Calculated properties

compound, space group, system, functional, remark, work function [eV]
(100)-oriented ZrNi2Ge2 surface, P4/nmm, 3.8 Å film, LDA, -, 4.7
(110)-oriented ZnRhIrSi surface, F-43m, 8.4 Å film, r²SCAN, -, 5.1
Nb5Te4, I4/m, "(101) surface, 13.7 Å film", HSE06, -, 4.0
(010)-oriented Ag2SbF8 surface, C2/m, 7.7 Å film, HSE06, doubtful, 7.9
Pt2FeTi, -, "(100)-oriented slab, about 8 Å thick ({110} on the underlying tetragonal axes), with Ru for the outermost Fe", LDA, -, 4.7
(100)-oriented Sc4SiSe3 surface, I4/mmm, 8.1 Å film, r²SCAN, -, 3.3
(001)-oriented ZrGe3 surface, Cmcm, 11.5 Å film, HLE16, doubtful, 5.0
(100)-oriented AlAu2La2 surface, P4/mbm, 11.8 Å film, vdW-DF3-opt1, -, 2.9
(001)-oriented TaO2 surface, P21/c, 7.6 Å film, r2SCAN+rVV10, -, 4.4
(10-10)-oriented Cu2AgSrSb2 surface, P-3m1, 7.6 Å film, r2SCAN+SOC, -, 4.7
GdSI, -, "P substituting for S in a sheet, 1 in 12", PBEsol, -, 6.1
(110)-oriented SnCuBa surface, C2/m, 8.3 Å film, HSE06, -, 3.9
ScGeTe3, -, "Se substituting for Te (next to 3 Ge and 3 Sc) in a sheet, 1 in 12", N12, -, 5.0
(11-20)-oriented Ta2Hf2C3 surface, R3m, 4.8 Å film, PBEsol, -, 3.7
TaCoCuAl, P4mm, "(110) surface, 6.0 Å film", PBEsol, -, 4.5
(001)-oriented Pt4Fe3Ti2 surface, C2/m, 15.3 Å film, BEEF-vdW, doubtful, 4.5